First-principles data

crystal & symmetry & case & experimental value & theory & remark & result \\
\hline
Ca3Pb & Pm-3m & +1% biaxial strain in the (110) plane & - & r2SCAN & doubtful: the average over energy may be far from the value at the Fermi level itself, and can even change the other way & density of states within about 0.2 eV of the Fermi level 0.418 states/eV per atom; mean Fermi velocity 1.451 10⁵ m/s \\
PtPd$_4$ & R$\bar{3}$m & +1% uniaxial strain along [0001] & - & PBEsol & - & density of states within about 0.2 eV of the Fermi level 1.999 states/eV per atom; energy relative to the unstrained cell 0.924 meV/atom; uniaxial stress, positive in tension 2.088 GPa \\
Cu$_2$MgSiO$_4$ & P$\bar{3}$m1 & - & - & rVV10 & doubtful & density of states within about 0.2 eV of the Fermi level 0.349 states/eV per atom \\
Ba$_2$ZrTe$_4$ & I4/mmm & -0.8% biaxial strain in the (001) plane & - & PBEsol & doubtful & density of states within about 0.2 eV of the Fermi level 0.108 states/eV per atom \\
B2 W$_{0.5}$Mo$_{0.5}$ & Pm$\bar{3}$m & - & - & r2SCAN & - & density of states within about 0.2 eV of the Fermi level 0.479 states/eV per atom; mean Fermi velocity 6.603 10⁵ m/s; shear modulus (Hill average) 143.7 GPa; Young's modulus (Hill average) 371.2 GPa; elastic constant C11 524.2 GPa; elastic constant C12 182.6 GPa \\
FeCoB & Fmmm & - & - & PBE & - & density of states within about 0.2 eV of the Fermi level 0.694 states/eV per atom; spin polarisation near the Fermi level -23.16 %; largest spin moment on one atom 1.972 μB \\
AuIn$_3$ & Immm & on the lattice of CuIn3 & - & LDA & - & density of states within about 0.2 eV of the Fermi level 0.346 states/eV per atom \\
TiLi$_3$ & Pm$\bar{3}$m & - & - & WC & - & density of states within about 0.2 eV of the Fermi level 1.722 states/eV per atom; mean Fermi velocity 1.245 10⁵ m/s \\
Cr6GaPb & Pm-3 & - & - & PBE & - & density of states within about 0.2 eV of the Fermi level 0.810 states/eV per atom \\
CuSbSe2 & P3m1 & - & - & PBEsol & - & density of states within about 0.2 eV of the Fermi level 0.500 states/eV per atom; mean Fermi velocity 3.990 10⁵ m/s \\
tetragonal Bi₂TiAlO₆ & P4/mmm, no. 123 & - & - & PBEsol & - & density of states within about 0.2 eV of the Fermi level 0.313 states/eV per atom \\
ordered W$_{0.4}$Mo$_{0.6}$ & C2/m & - & - & r2SCAN & - & density of states within about 0.2 eV of the Fermi level 0.510 states/eV per atom \\
CaFe2P2 & I4/mmm & - & - & revPBE & - & density of states within about 0.2 eV of the Fermi level 0.406 states/eV per atom \\
LiAg & R-3m & on the lattice of LiCu & - & vdW-DF-cx & - & density of states within about 0.2 eV of the Fermi level 0.287 states/eV per atom; mean Fermi velocity 10.70 10⁵ m/s \\
PdIn & Pm$\bar{3}$m & - & - & r2SCAN & - & density of states within about 0.2 eV of the Fermi level 0.316 states/eV per atom; mean Fermi velocity 11.45 10⁵ m/s \\
CaHfLi2Sn4 & P4/mmm & on the lattice of CaHfAg2Sn4 & - & WC & doubtful & density of states within about 0.2 eV of the Fermi level 0.389 states/eV per atom \\
MoWP2I2 & P-6m2 & - & - & PBE+D3(BJ) & - & density of states within about 0.2 eV of the Fermi level 0.672 states/eV per atom \\
RuCoNiSi$_6$ & Imm2 & - & - & PBE & - & density of states within about 0.2 eV of the Fermi level 0.380 states/eV per atom \\
Cu$_3$AsSe$_4$ & I$\bar{4}$2m & at 6 GPa & - & WC & - & density of states within about 0.2 eV of the Fermi level 0.232 states/eV per atom \\
NiO & Fm$\bar{3}$m & - & ordered moment = 2 μB (rock salt, for Ni) & WC & not the ground state & density of states within about 0.2 eV of the Fermi level 0.670 states/eV per atom; mean Fermi velocity 3.081 10⁵ m/s; spin polarisation near the Fermi level -0.19 %; largest spin moment on one atom 1.358 μB \\
FePt2Ni & Pmmm & +2.4% uniaxial strain along [001], other dimensions held & - & PBE & - & density of states within about 0.2 eV of the Fermi level 1.013 states/eV per atom; mean Fermi velocity 3.180 10⁵ m/s; spin polarisation near the Fermi level -47.10 %; largest spin moment on one atom 3.093 μB \\
Bi$_2$TeI$_2$ & - & 2D sheet & - & r2SCAN & - & density of states within about 0.2 eV of the Fermi level 0.546 states/eV per atom \\
Mn2NiGaAl4 & Pmmm & - & - & PBE & - & density of states within about 0.2 eV of the Fermi level 0.469 states/eV per atom; spin polarisation near the Fermi level -16.58 %; largest spin moment on one atom 2.539 μB \\
Ni$_3$CuIn$_2$ & P$\bar{6}$m2 & at 6 GPa & - & PBEsol & - & density of states within about 0.2 eV of the Fermi level 0.502 states/eV per atom \\
YRe$_2$SiC & Cmcm & - & - & r²SCAN+rVV10 & - & density of states within about 0.2 eV of the Fermi level 0.423 states/eV per atom \\
YAg & Pm-3m & - & - & WC & - & density of states within about 0.2 eV of the Fermi level 0.650 states/eV per atom; mean Fermi velocity 5.441 10⁵ m/s \\
NaSr$_2$OsS$_6$ & Fm$\bar{3}$m & at 6 GPa & - & PBEsol & - & density of states within about 0.2 eV of the Fermi level 0.754 states/eV per atom \\
MoReSe$_4$ & Cm & on the lattice of MoReS4 & - & optB88-vdW & - & density of states within about 0.2 eV of the Fermi level 0.376 states/eV per atom \\
Co2SiGe & P4/mmm & +1% uniaxial strain along [110] & - & vdW-DF2 & - & density of states within about 0.2 eV of the Fermi level 0.753 states/eV per atom; mean Fermi velocity 3.024 10⁵ m/s; spin polarisation near the Fermi level -51.13 %; largest spin moment on one atom 0.643 μB \\
NbReS$_4$ & P$\bar{6}$m2 & - & - & LDA (VWN) & - & density of states within about 0.2 eV of the Fermi level 0.748 states/eV per atom; largest spin moment on one atom 0.000 μB \\
YScSb$_4$ & Amm2 & - & - & PBE & - & density of states within about 0.2 eV of the Fermi level 0.508 states/eV per atom \\
ordered Hf$_{0.5}$Zr$_{0.5}$N & P$\bar{3}$m1 & - & - & r2SCAN & - & density of states within about 0.2 eV of the Fermi level 0.325 states/eV per atom; mean Fermi velocity 4.214 10⁵ m/s \\